{"compound": "amorphous In-Ga-Zn oxide (In:Ga:Zn = 3:2:1)", "system": "In atom (bonded to 5 O at 2.03 to 2.26 Å), defect-free, quenched sample 4", "method": "LAK on r2SCAN geometries", "remark": "such values missed their lab check, which had only other elements; a learned potential made the glass", "quadrupole coupling C_Q of ¹¹⁵In [MHz]": 208}
{"compound": "In-Ga-O in the amorphous phase (In:Ga at. ratio 2:1)", "system": "In atom (bonded to 5 O; 3.53 Å from the defect) at an O vacancy (charge +2; the missing O was bonded to 1 In and 2 Ga; nearest metals Ga at 2.1 Å, Ga at 2.2 Å, In at 2.3 Å, Ga at 3.2 Å and In at 3.5 Å)", "method": "LAK on r2SCAN geometries", "remark": "such values missed their lab check, which had only other elements; a learned potential made the glass", "quadrupole coupling C_Q of ¹¹⁵In [MHz]": 300}
{"compound": "In-Zn-O in the amorphous phase (In:Zn at. ratio 2:1)", "system": "In atom (bonded to 6 O; 2.56 Å from the defect) at interstitial H (charge -1; as a hydroxyl; nearest metals Zn at 2.5 Å, In at 2.6 Å, In at 2.6 Å, Zn at 2.7 Å and In at 2.9 Å)", "method": "LAK on r2SCAN geometries", "remark": "such values missed their lab check, which had only other elements; a learned potential made the glass; it may ionize in a larger cell; metals trap two of the electrons, and in HSE06 such forms are almost never as stable as charge +1; includes a lasting rearrangement of the glass", "quadrupole coupling C_Q of ¹¹⁵In [MHz]": -124}
{"compound": "amorphous oxide with a metal composition of In:Ga:Zn = 2:1:3", "system": "In atom (bonded to 6 O at 2.07 to 2.49 Å), defect-free, melt-quenched sample 6", "method": "LAK on r2SCAN geometries", "remark": "such values missed their lab check, which had only other elements; a learned potential made the glass", "quadrupole coupling C_Q of ¹¹⁵In [MHz]": -214}